Calculated properties

When ordered W₁.₅Mo₀.₅Ru (Amm2, orthorhombic) is calculated with r2SCAN meta-GGA (remark: doubtful: the average over energy may be far from the value at the Fermi level itself, and can even change the other way), the density of states within about 0.4 eV of the Fermi level is 0.777 states/eV per atom.
When Cd₆TeS₃Se₂ (Cm, monoclinic) is calculated with r2SCAN meta-GGA, the volume is 28 Å³/atom.
When GaAlSe3 (Cc) is calculated with GGA-PBE, the volume is 26 Å³/atom.
When Sb substituting for W in delta-WN (P-6m2) (12.5% Sb) is calculated with GGA-PBE, the density of states within about 0.4 eV of the Fermi level is 0.239 states/eV per atom.
When a nanosheet of HfSSe is calculated with GGA-PBE, the ionization energy is 5.8 eV.
When TaRu2Al (P4/mmm) is calculated with PET-MAD-S 1.6 (machine-learned potential) (remark: without LO-TO splitting), the top optical phonon is 353 cm-1.
When a (10-10)-oriented surface of dimanganese phosphide (Mn₂P) (P-62m, hexagonal) (film 20.8 angstroms in thickness) is calculated with r2SCAN meta-GGA (remark: doubtful: it includes the strain energy of another functional's geometry), the surface energy is 1.8 J/m2.
When the SrBiO₂Cl(100) surface (Cmcm, orthorhombic) (film 5.7 angstroms in thickness) is calculated with r2SCAN+D3(BJ), the electron affinity is 3.5 eV.
We ran DFT-LDA on the Co₂NiSi₆(11-20) surface (P-3m1, trigonal) (film 7.5 angstroms in thickness) and found that its work function is 5.1 eV.
We ran WC on the PdNiSi₂(010) surface (Pmn2₁, orthorhombic) (film 5.4 angstroms in thickness) and found that its computed band gap is 0.0 eV.
We ran MACE-MPA-0 (machine-learned potential) on LuScGa₂O₆ (P-3m1, trigonal) (remark: doubtful: the cell and its end members may not have kept one structure) and found that its energy of mixing from LuGaO3 and ScGaO3 in the P63/mmc structure is 5.878 meV/atom.
We ran GGA-PBE on a neutral As vacancy in SrNi2As2 (I4/mmm) (under +1.2% of biaxial strain in the (001) plane (on the ordered crystal's own axes), 25-atom cell, from the pure elements) and found that its defect formation energy is 1.7 eV.
We ran GGA-PBE on a (110) slab of ScAg (about 12 Å thick, with magnesium in place of the outermost scandium) and found that its mean distance to the nearest neighbour is 2.903 Å, its height between the outermost atoms is 9.555 Å and its distance from a replaced site to the nearest atom of the rest of the film is 2.893 Å.
When a neutral vanadium-on-Hf antisite in Hf₂TiVO₈ (P2/m, monoclinic) (24 atoms per supercell, pure elements as reference) is calculated with RPBE (remark: doubtful: it includes the strain energy of another functional's geometry), the defect formation energy is 3.3 eV.
We ran r2SCAN+D3(BJ) on a sheet of InS (P63/mmc) (1 layer) and found that its electron affinity is 4.4 eV.
When CdZn₂Te₃ (P3m1, trigonal) is calculated with Stillinger-Weber (force field), the volume is 30 Å³/atom.
When the InAlO₃(010) surface (Cc, monoclinic) (film 12.1 angstroms in thickness) is calculated with GGA-PBEsol, the computed band gap is 2.1 eV.
When Au3AsS3 (R3c) is calculated with GGA-PBEsol, the elastic constant C33 is 51.08 GPa, the elastic constant C44 is 13.63 GPa, the highest zone-centre vibration of the computed cell is 366.2 cm⁻¹, the Poisson's ratio (Hill average) is 0.357, the longitudinal speed of sound in a polycrystal is 2.420 km/s and the transverse speed of sound in a polycrystal is 1.142 km/s.
When TaNbC2 (P-6m2) (under +1.5% of biaxial strain in the (0001) plane) is calculated with BLYP, the density of states within about 0.4 eV of the Fermi level is 0.758 states/eV per atom.
We ran DFT-LDA on a nanosheet of silver nitrite (AgNO₂) (Imm2, orthorhombic) (2 monolayers) and found that its cleavage energy is 0.4 J/m2.
We ran revPBE on SnCdSeTe (R3m) and found that its density of states within about 0.4 eV of the Fermi level is 0.166 states/eV per atom.
When PdAu₄ (C2/m, monoclinic) is calculated with DFT-LDA (remark: doubtful: it includes the strain energy of another functional's geometry), the energy of formation is 0.0 eV/atom.
We ran GGA-PBEsol on the beta-mercury sulfide(110) surface (film 12.5 angstroms in thickness) and found that its surface energy is 0.2 J/m2.
We ran r2SCAN+D3(BJ) on a neutral V_Pt center (site 1 of 3) in SnPt₃S₂Se₆ (P3m1, trigonal) (36 atoms per supercell, pure elements as reference) and found that its defect formation energy is 4.2 eV.
When a F_O center (1-fold site) in PbTi₂SnO₆ (P4mm, tetragonal) (16.7% F doping) is calculated with HSEsol (remark: doubtful), the computed widest gap near the Fermi level is 1.465 eV.
When the CuPt-ordered In₀.₅Ga₀.₅Sb(11-20) surface (R3m, rhombohedral) (film 6.7 angstroms in thickness) is calculated with DFT-LDA, the electron affinity is 4.7 eV.
When a (101)-oriented surface of bismuth oxyselenide (Bi₂O₂Se) (I4/mmm, tetragonal) (film 11.0 angstroms in thickness) is calculated with GGA-PBE, the electron affinity is 3.1 eV.
We ran r2SCAN meta-GGA on the (100) surface of Cd2ZnS2Se (I-4m2) (6.1 Å film) and found that its mean distance to the nearest neighbour is 2.433 Å, its distance between the film's outermost nuclei is 4.667 Å and its shortest distance between two atoms is 2.301 Å.
When the ordered Hf₀.₅Ti₀.₅O₂(100) surface (C2/m, monoclinic) (film 5.1 angstroms in thickness) is calculated with GGA-PBE, the electron affinity is 3.2 eV.
We ran r2SCAN meta-GGA on Si₆C₅Ge (P31m, trigonal) and found that its lattice constant a is 5.556 Å and its lattice constant c is 5.276 Å.
We ran PBE+D4 on a nanosheet of Sb₂SeTe₂ (R-3m, rhombohedral) (1-layer) (remark: doubtful) and found that its electron affinity is 3.2 eV.
When WPdSi (P-62m, hexagonal) is calculated with DFT-LDA, the energy of formation is -0.3 eV/atom.